DFT results

rev-vdW-DF2 run on HgAsNI2 in Amm2, #38 finished: ΔE_f = 0.21 eV/atom